## hydroxylated α-cristobalite SiO2(101) (single silanols, 4.9 OH/nm²), reaction In-O-H* + InMe3 → In-O-InMe2* + CH4 (next cycle's ligand exchange; following O-H* + InMe3 → O-InMe2* + CH4 and then O-InMe2* + H2O → O-InMe(OH)* + CH4 and then O-InMe(OH)* + H2O → O-In(OH)2* + CH4; the grafted In is bonded to one O and one OH of the surface), lateral cell size 1.63 nm²
r2SCAN+rVV10 results
remark: the reference surface relaxed to a lower form; the starting fragment isn't quite the equation's; charges from the smooth valence density
Bader atomic charge on the reacting O centre at the saddle point: -1.31 e
Bader atomic charge on the reacting H centre at the saddle point: 0.56 e
Bader atomic charge on the reacting In centre at the saddle point: 1.35 e
Bader atomic charge on the reacting C centre at the saddle point: -0.52 e